{"compound": "Zn3CdGe4As6Sb2", "space_group": "P1, no. 1", "method": "SevenNet-0 (machine-learned potential)", "K0 [GPa]": 48}
{"compound": "LiCe2OsO6", "space_group": "P2_1/c, no. 14", "method": "SevenNet-0 (machine-learned potential)", "K0 [GPa]": 100}
{"compound": "NbMn4Co", "space_group": "F-43m, no. 216", "method": "r2SCAN meta-GGA", "remark": "doubtful", "K0 [GPa]": 168}
{"compound": "HgFeRh4Al2", "space_group": "P4/mmm, no. 123", "method": "r2SCAN meta-GGA", "K0 [GPa]": 202}